Simulation summary

ωB97M-V//ωB97X-D3(BJ) predicts that the gas-phase dissociation BH → B + H (remark: not checked against measurements) has a bond dissociation energy at 0 K of 3.54 eV.
r2SCAN meta-GGA predicts that O-site C complexed with Ga-site Ca in monoclinic Ga2O3 (charge 0, at a 6-fold site of Ga and a 3-fold site of O, C1 symmetry, local vibrational mode: the only one, mainly a stretch of O-C) (remark: its lab check passed, but had no case like this) has a harmonic wavenumber of 981 cm-1, a harmonic wavenumber (¹³C in place of ¹²C at the defect's C) of 957 cm-1 and a harmonic wavenumber (¹⁸O in place of ¹⁶O at an O 1.43 Å from the defect's C) of 963 cm-1.
r2SCAN+rVV10 gives the reaction 1/2 I2(g) → I(surface) on initially bare Ag(111), after adsorbing 4.6 I per nm² (0.86 nm² cell) (remark: this method missed its lab check) a mean reaction energy (from zero up to this coverage) of -1.88 eV and a mean reaction energy (from 3.5 per nm² up to this coverage) of -1.91 eV.
RPBE ΔSCF on r2SCAN+rVV10 geometries predicts that a C atom (bonded to 2 H and C) of gaseous isobutene (in the isolated-molecule limit) has a core-level C 1s binding energy (from the vacuum level, calibrated to one measured line) of 289.74 eV and a core-level C 1s binding-energy shift (relative to C bonded to 4 H in gaseous CH4) of -1.10 eV.